Simulation summary

Formula & Symmetry & System & Functional & Lattice thermal conductivity along the a axis within a single 100 nm grain [W/mK] & b-axis κ_ph within one 100 nm crystallite [W/mK] & Lattice thermal conductivity along the c axis within a single 100 nm grain [W/mK] \\
\hline
HgIn4P4S & #160 & evaluated at temperature T = 600 K & r2SCAN+rVV10 & 2.3 & 2.3 & 0.56 \\
MgHf2O5 & Cmcm & at 600 K & DFT (r2SCAN) & 4.3 & 2.8 & 3.0 \\
MgIn2S4 & #121 & evaluated at temperature T = 300 K & r2SCAN+rVV10 & 5.0 & 5.0 & 2.8 \\
Co2(TeO3)F2 & #62 & evaluated at temperature T = 300 K & r2SCAN+U & 2.6 & 4.0 & 2.5 \\
TmCrO3 & Pnma & at 300 K & r2SCAN+U & 5.0 & 4.6 & 4.7 \\
FeAsS & P21/c & at 300 K & DFT (r2SCAN) & 15 & 16 & 15 \\
α-P3N5 & #15 & evaluated at temperature T = 600 K & DFT (r2SCAN) & 5.5 & 3.6 & 5.0 \\
Y2IrO6 & #14 & evaluated at temperature T = 600 K & DFT (r2SCAN) & 1.8 & 2.0 & 1.3 \\